Calculated properties

1. Tl<sub>2</sub>Pb<sub>2</sub>NpO<sub>6</sub> (C2/m): r2SCAN+U Pb 6p electron count per atom (filled states) 1.0, DOS-weighted average of E − E<sub>VBM</sub> over occupied Pb 6p states -2.88 eV, Np 6d electron count per atom (filled states) 1.7, DOS-weighted average of E − E<sub>VBM</sub> over occupied Np 6d states -3.68 eV, Np 5f electron count per atom (filled states) 3.6, DOS-weighted average of E − E<sub>VBM</sub> over occupied Np 5f states -1.40 eV